monoclinic NbTa2W5 [P2/m, monoclinic]; v2-sregTM; average DOS within approximately ±0.4 eV of the Fermi level 0.584 states/eV per atom